MS2 predicts that NaAlSeS in C2 (remark: doubtful: it includes the strain energy of another functional's geometry) has an enthalpy of mixing ΔH_mix from the C2/c end members NaAlSe2 and NaAlS2 of 6.684 meV atom⁻¹.